Computed values

Calculations on CO2 in P42/mnm (starting from the P41212 structure) with LDA (remark: doubtful: it includes the strain energy of another functional's geometry) yield an energy relative to the P42/mnm structure of 0.43 meV/atom.
Calculations on CSe2 in P-3m1 with SevenNet-0 (machine-learned potential) (remark: doubtful: it includes the strain energy of another functional's geometry) yield an energy relative to the P42/mnm structure of 552.3 meV/atom.